Crystal & Space group & System & Theory & Result \\
\hline
Ni$_2$ZnGa intermetallic & P4/mmm & (110) slab, 10.1 Å thin film & DFT-PBEsol & density of states within about 0.2 eV of the Fermi level 0.564 states/eV per atom \\
titanium aluminide & P$\bar{3}$m1 & (10$\bar{1}$0) slab, 7.7 Å thin film & DFT-r2SCAN & density of states within about 0.2 eV of the Fermi level 0.960 states/eV per atom \\
Ti2Mo2CN3 & Imm2 & (100) surface, 4.3 Å film & DFT-PBEsol & density of states within about 0.2 eV of the Fermi level 0.649 states/eV per atom \\
beta-brass (ZnCu) & - & - & DFT-PBEsol & density of states within about 0.2 eV of the Fermi level 0.254 states/eV per atom; mean Fermi velocity 12.75 10⁵ m/s \\